{"formula": "siloxane-bridged (0001) face of α-quartz SiO2, starting bare, with an added HF loading of 3.5 per nm²", "case": "recoil ejection of SiF(OH) from the surface, outward normal recoil of the entire SiF(OH) group, E = 19.79 eV (2 Si-O bonds to the substrate, Si depth 2.08 Å from the topmost atom), 1.44 nm² lateral cell, 0 K, 1 trajectory, ejected fragment = kicked atoms + ligands carried along − any that split off", "xc": "r²SCAN molecular dynamics", "greatest force pulling the departing fragment back [eV/Å]": 9.54, "rise of the departing fragment at the greatest force [Å]": 0.93}
{"formula": "β-Si3N4 (0001) face with 6.0 NH2 and 6.0 NH per nm², with HF then added at 1.3 per nm²", "case": "recoil ejection of H from the surface, kick along the outward normal to the H atom and not to its ligands, which has 1 H-F bond to the surface or its ligands and lies 1.54 Å below the highest atom, 1.50 nm² cell at 0 K, one trajectory after a recoil of 7.174 eV, the departing fragment being the kicked atoms with any ligands that hung on them, less any that have broken away", "xc": "r²SCAN molecular dynamics", "greatest force pulling the departing fragment back [eV/Å]": 0.55, "rise of the departing fragment at the greatest force [Å]": 0.38}